rutile TiO2 [P42/mnm], F on O's site next to F on O's site, charge +1, spin 1/2, about C1 symmetry, nucleus: Ti with 6 O at 1.86 to 2.03 Å, 2.87 Å from the atom with the most spin by r²SCAN on HSE06 geometries (remark: hardly checked against measurements for such a metal; this charge is never the stable one; the orbital term is left out, and may be large; in a test radical the isotropic part was over 25% off the all-electron value) → axial ⁴⁷Ti hyperfine coupling b (A∥ = a + 2b) -1.57 MHz
monoclinic HfO$_{2}$, In incorporated on the Hf sublattice adjacent to Ti incorporated on the Hf sublattice, charge 0, spin 1/2, about C1 symmetry, nucleus: Ti with 7 O at 1.89 to 2.27 Å, part of the defect, 2.05 Å from the atom with the most spin by DD-PBE0 on HSE06 geometries (remark: transition-metal guests' couplings missed their lab check; a lower, rearranged state exists; the orbital term is left out, and may be large) → axial ⁴⁷Ti hyperfine coupling b (A∥ = a + 2b) -0.25 MHz